Calculated properties

Formula & Space group & Functional & Result \\
\hline
ScNbCN & R3m & DFT (r2SCAN) & shear modulus 182 GPa; Young's modulus 441 GPa \\
iron cobalt germanide Fe2Co3Ge & P-3m1 & DFT (r2SCAN) & bulk modulus 200 GPa \\
sodium barium germanide NaBaGe & Cmcm & DFT (LDA) & volume 32.2 Å³ per atom \\
scandium chromium oxide Sc3CrO6 & R-3 & DFT (r2SCAN) & formation energy -3.51 eV per atom \\